Computed values

| Formula | Symmetry | System | Method | Remark | Result |
|---|---|---|---|---|---|
| Y6C3Se2S | C2/m | - | PET-MAD-S 1.6 (machine-learned potential) | - | lowest optical phonon at the zone centre (negative if imaginary) 123.2 cm⁻¹ |
| Mg2SeTe | R-3m | - | PET-OMat-S (machine-learned potential) | - | lowest optical phonon at the zone centre (negative if imaginary) 70.89 cm⁻¹; mean lattice thermal conductivity at 300 K 2.189 W/(m K); lattice thermal conductivity across the c axis at 300 K 2.095 W/(m K); lattice thermal conductivity along the c axis at 300 K 2.377 W/(m K); mean lattice thermal conductivity at 300 K with a single isotope of each element 2.211 W/(m K) |
| Fe3N2 | I4/mmm | ε_[100] = +0.75%, uniaxial | HSE06 hybrid DFT | not the ground state | density of states within about 0.4 eV of the Fermi level 0.326 states/eV per atom; largest spin moment on one atom 3.767 μB; energy relative to the unstrained cell 0.528 meV/atom; uniaxial stress, positive in tension 2.019 GPa |
| LaFBr2 | P63/mmc | ε_[11-20] = +0.75%, uniaxial | r²SCAN+D3(BJ) | - | energy relative to the unstrained cell 0.342 meV/atom; uniaxial stress, positive in tension 0.540 GPa |
| Ag2MgZnAs2 | P-4m2 | - | HSE06 hybrid DFT | - | energy of formation -0.22 eV per atom |
| GaTlSSe | P63mc | - | r²SCAN+D3(BJ)-ATM | - | calculated band gap 0.46 eV |
| MgZr3N | Pmmm | -3.6% biaxial strain in the (100) plane | HSE06 hybrid DFT | - | lowest optical phonon at the zone centre (negative if imaginary) 159.4 cm⁻¹ |
| Rb4IrO4 | C2/m | - | r2SCAN meta-GGA | without LO-TO splitting | top optical phonon 704 cm⁻¹ |
| MgLa2SiO6 | I4/m | - | DFT (PBEsol) | - | lowest optical phonon at the zone centre (negative if imaginary) -37.36 cm⁻¹; mean electronic relative permittivity 4.754; long-wavelength refractive index (mean over directions) 2.180; birefringence (extraordinary less ordinary index) 0.039 |
| ScRb2KCl6 | R-3 | - | DFT (PBEsol) | - | calculated band gap 4.21 eV |
| YAuTe2 | R-3m | - | HSE06 hybrid DFT | - | energy of formation -1.03 eV per atom |
| BaHSCl | P63mc | - | DD-r²SCANH | - | calculated smallest direct gap 6.352 eV |